Calculations on a Cl atom (bonded to Ir of the surface) of reacted GaCl3 (split into Cl2Ga (on Ir) and Cl (on Ir)) on Ir(111) surface with a 1/4 ML (2×2) oxygen overlayer in fcc hollow sites (0.98 nm⁻² coverage) with r2SCAN+rVV10 (remark: other products may be lower) yield a Cl(adsorbate)-Ir(surface) bond distance of 2.30 Å and a height z (z = 0 at the top heavy atom of the adsorbate-free surface) of 1.1 Å.